the rhombohedral K1 N1 O3(11-20) surface (space group R3m, No. 160) (11.0 Å slab) was studied in revTPSS, where its E_vac − E_CBM equals 2.75 eV.
Experiment gives bulk GaAs0.5Sb0.5 (alloy, F-43m) a band gap of 0.81 eV. Within DFT (PBE), the CuPt-ordered GaAs0.5Sb0.5(11-20) surface (space group R3m, No. 160) (4.2 Å slab) is found to have a calculated bandgap of 1.36 eV.
Within MACE-MPA-0 (machine-learned potential), monoclinic Al1 B1 N2 (space group Cm, No. 8) is found to have a formation energy per atom of -1.03 eV atom⁻¹.
Within DFT (PBE), triclinic Ni-Al compound NiAl7 (space group P-1, No. 2) is found to have a density of states within about 0.4 eV of the Fermi energy of 0.406 states/eV per atom.
tetragonal WGe2 (tungsten germanide) (space group I4/mmm, No. 139) was studied in rVV10, where its density of states within about 0.2 eV of the Fermi energy equals 0.317 states/eV per atom and its mean carrier speed at the Fermi energy equals 4.647 10⁵ m/s.
The (11-20) face of trigonal InAl2As3 (indium aluminum arsenide) (space group P3m1, No. 156) (8.3 Å slab) was studied in HSE06@PBE, where its calculated bandgap equals 1.83 eV.
Within DFT (PBEsol), orthorhombic ordered InSe0.5S0.5 (space group Pmn2_1, No. 31) (remark: doubtful) is found to have a one-third of the trace of the high-frequency dielectric tensor of 12.36 and a direction-averaged n(0) of 3.515.
A Ga dopant on a Si site (site 3 of 3) in orthorhombic ordered Sn0.25Ge0.125Si0.625 (space group Cmm2, No. 35) (1/20 substitution) was studied in PET-OMat-S (machine-learned potential), where its ΔE_sub equals 0.00 eV.